DFT results

Within r2SCAN meta-GGA, BiTh<sub>2</sub>P (R-3m, no. 166) is found to have a density of 9.94 g/cc, a formation energy ΔE<sub>cp</sub> relative to the most competing phases of -33 meV/atom, an atomization energy per atom of 5.66 eV per atom and a D(E<sub>F</sub>) of 0.31 per eV per atom. Measurements on BaSO3 (P21/m) find a density of 4.44 g/cm³. Within r2SCAN meta-GGA, BaSO3 (P21/m) is found to have a density of 4.41 g/cc and an atomization energy per atom of 5.07 eV per atom.